When an isolated sheet of WMoSO3 is calculated with PET-MAD-S 1.6 (machine-learned potential), the alloy formation energy referenced to the corresponding WMoO4 and WMoS4 sheets is 24.12 meV per atom.
We ran GGA-PBEsol on an isolated sheet of ordered W0.5Mo0.5SO and found that its alloy formation energy referenced to the corresponding WMoO4 and WMoS4 sheets is 53.29 meV per atom.
When an isolated sheet of WMoS3O is calculated with revPBE, the alloy formation energy referenced to the corresponding WMoO4 and WMoS4 sheets is 46.53 meV per atom.